Calculated properties

1. a layer of atomic O on the Al-terminated θ-CuAl2(001) surface, 5.5 O atoms/nm²: BEEF-vdW on rescaled rev-vdW-DF2 geometries (remark: the same calculation in rev-vdW-DF2 missed its lab check on pure metals) mean adsorption energy per O atom (O taken from gaseous H2O minus H2, negative if exothermic) -2.24 eV
2. Ge(100)-p(2×2) + 1.6 HBr/nm², adsorbed on the bare buckled-dimer surface, surface area of 1.28 nm² per cell: r²SCAN+rVV10 (remark: from a provisional projection) mean ICOHP of the intact back bonds to Ge before the modification (surface Ge bonded to 1 Br of the added atoms) -4.86 eV, mean ICOHP of the intact back bonds to Ge after the modification (surface Ge bonded to 1 Br of the added atoms) -4.93 eV
3. non-crystalline In–Ga–Zn oxide with [In]:[Ga]:[Zn] = 1:2:1, Zn atom (with a share of the trapped electrons; neighbours O at 1.97, 2.02 and 2.22 Å; nearest metal Ga at 2.44 Å; 2.02 Å from the defect) at an O vacancy holding one H (charge -1; as H on metal; the missing O was bonded to 3 Ga; nearest metals Ga at 1.4 Å, Zn at 2.0 Å, Ga at 2.3 Å, Zn at 3.0 Å and Ga at 3.2 Å): r2SCAN (remark: a learned potential made the glass; metals trap two of the electrons, and in HSE06 such forms are almost never as stable as charge +1) gain of s electrons in the atom's sphere (relative to the same atom without the defect) 0.10
4. CaIrSn2 [Cmcm], r2SCAN structure, axes a < c < b: HSE06 + Boltzmann transport with a constant mean free path (remark: the same calculation in r2SCAN missed its lab check) apparent carrier density from the size of the mean Hall coefficient at 295 K 1.78 ×10²² cm⁻³, Hall mobility at 295 K per nm of mean free path 1.75 cm²/(V s)
5. the transition state of the gas-phase reaction HfCl4 + Si(NH2)4 → Hf(NHSi(NH2)3)Cl3 + HCl, singlet path; second reactant: a molecular model of an amino group; surface modeled: silicon nitride: ωB97X-D3(BJ) (remark: another of the model's groups binds in the highest saddle, which may lie too low) H-Cl distance (forming bond) 1.34 Å, H-Cl Mayer bond order (forming bond) 0.82
6. gas-phase oxidative addition Ir(C2H4)Cp + SiH2Cl2 → IrH(SiHCl2)(C2H4)Cp: collision theory for hard spheres 5 Å across (remark: not checked against measurements; no saddle was found, and the real rate may be far lower; may be far slower at low pressure) log10 of an upper bound on the rate constant in cm³ molecule⁻¹ s⁻¹ (100 °C, high-pressure limit) -9.6, log10 of an upper bound on the rate constant in cm³ molecule⁻¹ s⁻¹ (200 °C, high-pressure limit) -9.5, log10 of an upper bound on the rate constant in cm³ molecule⁻¹ s⁻¹ (300 °C, high-pressure limit) -9.5, log10 of an upper bound on the rate constant in cm³ molecule⁻¹ s⁻¹ (400 °C, high-pressure limit) -9.5
7. gaseous Mo(C4H6)(CO)4, name: (butadiene)tetracarbonylmolybdenum: ωB97M-V//ωB97X-D3(BJ) C 2p share of the extra electron's orbital in the rearranged anion 72 %, Mo 4d share of the extra electron's orbital in the rearranged anion 15 %, O 2p share of the extra electron's orbital in the rearranged anion 5 %, share of the extra electron's orbital in the rearranged anion that lies outside the free atoms' occupied shells 4 %, root-mean-square radius of the extra electron's orbital in the rearranged anion 2.4 Å
8. polar orthorhombic (Pca21) Hf0.5Zr0.5O2 with Ta on 3.12% of the cation sites and N on 1.56% of the anion sites, stress-free, one quasi-random Zr16Hf15TaO63N cell, uniform polarization reversal with the polar and spacer layers swapping roles: r²SCAN+rVV10 (remark: not checked against measurements; another path to the same state is lower) switching barrier 94.3 meV per formula unit